First-principles data

According to transition-state theory on HSE06-D3(BJ)//r2SCAN+rVV10 with a ωB97M-V cluster correction, the etch step (*Ge)SiCl3 + *Ge-Cl → *Ge-*Ge + SiCl4(g) (SiCl4 leaving, with a neighbour's Cl; once the site has reacted with 2 Cl2; Ge in place of three of the site's Si neighbours) on Si(100)-(2×1) passivated with one Cl per dimer atom (two per dimer) (simulation cell with a 1.18 nm² cross-section parallel to the surface) (remark: r2SCAN+rVV10 missed its lab check on barriers; includes the strain of a crowded layer) has a log10(k [s⁻¹]) of the activated step at 25 °C of 4.7, a log10(k [s⁻¹]) of the activated step at 250 °C of 8.3 and a log10(k [s⁻¹]) of the activated step at 600 °C of 10.3.